{"compound": "Co2AlSi2", "space_group": "P-3m1", "system": "In substituting for Si, 1 in 18", "method": "PET-MAD-S 1.6 (machine-learned potential)", "substitution energy [eV]": 1.75}
{"compound": "La3CoGa3Ge2", "space_group": "P-62m", "system": "(10-10)-oriented surface, 12.4 Å thick film", "method": "PBEsol", "net moment [μB per atom]": 0.00}